Cr2OTeI2 in #25
functional: rev-vdW-DF2
density: 5.488 g/cm³
mean distance to the nearest neighbour: 2.460 Å
lattice constant a: 3.490 Å
lattice constant b: 5.282 Å
lattice constant c: 8.230 Å
mean distance from the I site to its 2 nearest neighbours: 2.762 Å

Si3V2CN4 in R-3m
functional: LDA
density: 4.899 g/cm³
mean distance to the nearest neighbour: 1.903 Å
lattice constant a: 2.849 Å
lattice constant c: 36.76 Å
mean distance from the Si site to its 6 nearest neighbours: 1.992 Å

NbMo3N4 in P-3m1
functional: GGA-PBEsol
density: 9.104 g/cm³
mean distance to the nearest neighbour: 2.166 Å
lattice constant a: 2.847 Å
lattice constant c: 11.35 Å
mean distance from the Nb site to its 6 nearest neighbours: 2.202 Å

W2MoReS8 in #6
functional: PBE+D3(BJ)
density: 7.107 g/cm³
mean distance to the nearest neighbour: 2.402 Å
lattice constant a: 5.674 Å
lattice constant b: 3.172 Å
lattice constant c: 11.85 Å
β of the conventional cell: 96.70 °

InSb
functional: r²SCAN
density: 5.578 g/cm³
mean distance to the nearest neighbour: 2.839 Å
lattice constant a: 6.556 Å
mean distance from the In site to its 4 nearest neighbours: 2.839 Å
experiment: density = 5.775 g/cm³ (cubic, 300 K), a = 6.46 Å

Ba3SrNb2O9 in P-3m1
functional: GGA-PBEsol
density: 5.928 g/cm³
mean distance to the nearest neighbour: 2.157 Å
lattice constant a: 5.899 Å
lattice constant c: 7.711 Å
mean distance from the Nb site to its 6 nearest neighbours: 2.014 Å

Ag2NiSn in #225
functional: GGA-PBEsol
density: 10.01 g/cm³
mean distance to the nearest neighbour: 2.767 Å
lattice constant a: 6.390 Å
mean distance from the Ag site to its 8 nearest neighbours: 2.767 Å

Hf2NbO6 in #164
functional: GGA-PBEsol
density: 9.679 g/cm³
mean distance to the nearest neighbour: 2.158 Å
lattice constant a: 3.525 Å
lattice constant c: 8.704 Å
mean distance from the Nb site to its 8 nearest neighbours: 2.153 Å

ordered GaSb0.75P0.25 in #215
functional: GGA-PBE
density: 5.123 g/cm³
mean distance to the nearest neighbour: 2.537 Å
lattice constant a: 6.026 Å
mean distance from the Sb site to its 4 nearest neighbours: 2.662 Å

HfSiN2O in #8
functional: GGA-PBE
density: 5.721 g/cm³
mean distance to the nearest neighbour: 1.789 Å
lattice constant a: 5.535 Å
lattice constant b: 9.901 Å
lattice constant c: 5.385 Å
β of the conventional cell: 99.65 °

GeTe in #194
functional: GGA-PBEsol
density: 6.337 g/cm³
mean distance to the nearest neighbour: 2.975 Å
lattice constant a: 4.102 Å
lattice constant c: 7.202 Å
shortest distance from Ge to another atom: 2.975 Å
experiment: GeTe (R3m): density = 6.14 g/cm³

YNbO4 in Cmmm
functional: GGA-PBE
density: 5.045 g/cm³
mean distance to the nearest neighbour: 2.035 Å
lattice constant a: 6.948 Å
lattice constant b: 7.180 Å
lattice constant c: 3.244 Å
mean distance from the Y site to its 6 nearest neighbours: 2.254 Å
experiment: YNbO4 (β-fergusonite, C2/c): density = 5.57 g/cm³ (calculated from cell)

tetragonal SrZrO3 in I4/mcm
functional: GGA-PBE
density: 5.303 g/cm³
mean distance to the nearest neighbour: 2.210 Å
lattice constant a: 5.815 Å
lattice constant c: 8.403 Å
shortest distance from Zr to another atom: 2.101 Å
experiment: density = 5.3 g/cm³ (tetragonal perovskite, 1173 K, theoretical density), a = 5.85, c = 8.295 Å (tetragonal, high-temperature form, above 900 C)

MgSnO2 in P3m1
functional: GGA-PBE
density: 4.292 g/cm³
mean distance to the nearest neighbour: 2.089 Å
lattice constant a: 3.423 Å
lattice constant c: 26.69 Å
mean distance from the Sn site to its 4 nearest neighbours: 2.495 Å

AuLuSSe in R3m
functional: GGA-PBE
density: 8.189 g/cm³
mean distance to the nearest neighbour: 2.599 Å
lattice constant a: 4.151 Å
lattice constant c: 19.69 Å
mean distance from the Lu site to its 6 nearest neighbours: 2.862 Å

InAl2AsSb2 in #119
functional: LDA
density: 4.809 g/cm³
mean distance to the nearest neighbour: 2.596 Å
lattice constant a: 4.300 Å
lattice constant c: 18.20 Å
mean distance from the Al site to its 4 nearest neighbours: 2.576 Å